Simulation summary

Formula  Space group  Method  Real relative permittivity (n² − k²) at 633 nm  Imaginary relative permittivity (2nk) at 633 nm
HfRhAl  Pnma  r2SCAN  0.77  21
Y2NiAg3  Pmm2  r2SCAN  -8.7  14
Ta2W2Ru  I4/mmm  r2SCAN  8.2  30
Sr3Cu4Zn4  C2/m  r2SCAN  -14  10
Ti2Ni4Al3  P-3m1  r2SCAN  8.0  19
NbRhZn2  Pmmn  r2SCAN  -0.85  24
CeMgZn2  Fm-3m  r2SCAN  -8.8  16
Pd2RhGe  Fmmm  r2SCAN  -1.8  28
Sr2LaZn2  P4/mbm  r2SCAN  -7.9  16
Ir5ZnAl4  P4/mmm  r2SCAN  1.5  15
Y2ZrRhPt2Zn3  Amm2  r2SCAN  -3.0  17
Mg3Al2  P4132  r2SCAN  -35  24
MgGa5  C2/m  r2SCAN  -44  27
MgAgSb  Pnma  r2SCAN  25  22
LaZn2Ga  P63/mmc  r2SCAN  -8.4  23
CaLaY2  R3m  r2SCAN  -4.7  17
Ag2BiSbTe4  I-4m2  r²SCAN+rVV10  -0.13  28
Hf2Zr3Rh2  C2/m  r2SCAN  -0.74  22
YPdZn  P-62m  r2SCAN  -6.4  12
LaTaGe3  P63/mmc  r2SCAN  11  25
CuNb2Te4  P3m1  r²SCAN+rVV10  17  11
ScMg8Pd6  R-3  r2SCAN  -12  11
SrAl  P63/mmc  r²SCAN+rVV10  -3.4  15
CaYPt4  F-43m  r2SCAN  2.4  20
CaEuPd4Tl2  P-6m2  r2SCAN  -5.9  9.7
Nb4CS5  C2/m  r2SCAN  12  19
Ba3PtAg  Cmmm  r2SCAN  -3.2  6.1
PaVCo2H6  R-3m  r2SCAN  8.8  16
Pd2Pt3Sn2  C2/m  r2SCAN  -4.8  19
Sr2Zn3InAl4  P-4m2  r2SCAN  1.7  27
WRuB4  P-6m2  r2SCAN  7.2  13
ScMgPt2Al2  P-3m1  r2SCAN  -5.4  14